Sn2GaMg6 (space group Immm) | RPBE | adsorption energy of H by RPBE -0.07 eV
B2AsP (space group I-42d) | HSE06 | calculated least direct gap 2.05 eV | calculated band gap with spin-orbit coupling 1.82 eV
K2SiN2 (space group Ibam) | r2SCAN | magnetic moment 0.00 μB/atom
MnGe2Se4 (space group Pnma) | HSE06 | calculated least direct gap 1.62 eV | calculated band gap with spin-orbit coupling 1.46 eV
Cu7Ag (space group P4/mmm), neutral Cu vacancy, Cu-rich | r2SCAN | formation energy 0.89 eV
CdHgTeS (space group Pna2_1) | r2SCAN+rVV10 | formation energy -0.40 eV/atom
ScRuIn (space group P-62m) | r2SCAN | bulk modulus 123 GPa
MoTaTe4 (space group Pmn2_1) | r2SCAN+rVV10 | magnetic moment 0.00 μB/atom
BaIn2Te4 (space group Cccm) | the study of doping limits (r2SCAN, against HSE06's band edges) | n-type doping limit below the conduction-band bottom -0.33 eV | p-type doping limit above the valence-band top 0.28 eV | lower doping limit -0.33 eV
L12-ordered Pt3Co (111) surface | r2SCAN+rVV10 | work function 5.38 eV
Ag2HgSiSe4 (space group I-42m) | PBEsol | mean surface energy of the equilibrium shape 0.246 J/m² | share of the equilibrium shape on its main form of face 73 % | flatness of the equilibrium shape 1.27 | elongation of the equilibrium shape 1 | sphericity of the equilibrium shape 0.89 | formation energy of a 5 nm particle -0.177 eV per atom
Sr2MnO4 (space group I4/mmm) | r2SCAN+U | magnetic moment 0.00 μB/atom
La3SbSe6 (110) surface (space group Cmc2_1) | the study of adsorption in HSE06 (starting from r2SCAN+rVV10's structures) | adsorption energy of H by HSE06 0.79 eV
W4Sm2RaO16 (space group C2/c) | HSE06 | density 7.46 g/cm³ | energy above competing phases 14 meV/atom
Ag2CdSiTe4 (space group I-4) | HSE06 with spin-orbit coupling | excess of the least direct gap over the band gap by HSE06 with spin-orbit coupling 0.00 eV | narrowing of HSE06's band gap by spin-orbit coupling 0.24 eV
Sb8Se3S9 (space group P-1), interstitial Ag | the study of a defect (r2SCAN+rVV10, against HSE06's band edges) | defect's formation energy in mid-gap, under the growth that favours it 0.47 eV | interstitial's formation energy in mid-gap, from its element 0.47 eV
HfTaRe2 (space group Fm-3m) | r2SCAN | formation energy -0.44 eV/atom
RhPt31S32 (space group Immm) | r2SCAN | density 9.98 g/cm³ | energy above competing phases 9 meV/atom | cohesive energy 4.85 eV/atom | states at Fermi level 0.00 per eV per atom
ThTiO4 (space group I41/amd), (310) surface | r2SCAN+rVV10 | surface energy 1.13 J/m2
potassium hexabromostannate (space group P2_1/c) | r2SCAN+rVV10 | density 3.90 g/cm³ | energy above competing phases -70 meV/atom | cohesive energy 2.94 eV/atom [experiment: K2SnBr6 (phase not stated): density = 3.783 g/cm³]
ZnCsP (space group P6_3/mmc) | G₀W₀@r2SCAN (with r2SCAN's spin-orbit coupling added) | calculated least direct gap by G0W0 with spin-orbit coupling 1.66 eV | calculated excess of the least direct gap over the band gap by G0W0 with spin-orbit coupling 0.32 eV
CsBi4Se7 (space group C2/m) | r2SCAN+rVV10 | bulk modulus 23 GPa
Pb3TiO6 (space group C2/m) | r2SCAN | shear modulus 54 GPa | Young's modulus 145 GPa
V2TiB6 (space group P6/mmm) | r2SCAN | magnetic moment 0.00 μB/atom